Computed values

Crystal	Theory	Remark	Result
1L GaS/HfN(100)	r2SCAN+rVV10 with HSE06 band edges	the sheet didn't stay whole; this method failed a lab check: a barrier's change between two contacts, against spectra	n-type Schottky barrier 0.501 eV; p-type Schottky barrier 2.773 eV
Fe(110)/InGaAs2(100) [zincblende (110)]	r2SCAN+rVV10 with HSE06 band edges	this method failed a lab check: a barrier's change between two metals on one substrate	n-type Schottky barrier -0.13 eV; p-type Schottky barrier 0.69 eV
MoxW1−xTe2 (x = 0.25)/PtSTe vdW heterojunction	HSE06 with r2SCAN's spin-orbit shift	-	computed energy gap of PtSTe 1.230 eV; computed energy gap of Mo0.25W0.75Te2 1.223 eV
IrGe(001)/CdP2(100)	r2SCAN+rVV10 with HSE06 band edges	this method failed a lab check: a barrier's change between two metals on one substrate	n-type Schottky barrier 0.99 eV; p-type Schottky barrier 1.13 eV